LaMnAuGe2 (space group I-4m2, tetragonal); r2SCAN meta-GGA; volume per atom 20.3 Å³ per atom
Y4Rh3Bi8 (space group P-4m2, tetragonal); r2SCAN+rVV10; volume per atom 25.8 Å³ per atom
BiNF3 (space group C2/c); r2SCAN meta-GGA; volume per atom 17.1 Å³ per atom
Hf2Ti3Sb2 (space group C2/m, monoclinic); r2SCAN meta-GGA; volume per atom 20.3 Å³ per atom
Y8PtCu2 (space group C2/m); r2SCAN meta-GGA; volume per atom 26.2 Å³ per atom
La2MgSiO6 (space group R-3, rhombohedral); r2SCAN meta-GGA; volume per atom 11.1 Å³ per atom
KBeCrS3 (space group Cmcm); r2SCAN meta-GGA; volume per atom 19.5 Å³ per atom
Cu2ZrGa (space group P6_3/mmc, hexagonal); r2SCAN meta-GGA; volume per atom 15.1 Å³ per atom
LaAu4Al8Si (space group P4mm, tetragonal); r2SCAN meta-GGA; volume per atom 18.7 Å³ per atom
Ba3In3Sn8 (space group Immm, orthorhombic); r2SCAN meta-GGA; volume per atom 31.8 Å³ per atom
Cr4Ni5Rh4 (space group I4/m, tetragonal); r2SCAN meta-GGA; volume per atom 12.4 Å³ per atom
Ag5Te4 (space group P-1, triclinic); r2SCAN meta-GGA; volume per atom 24.6 Å³ per atom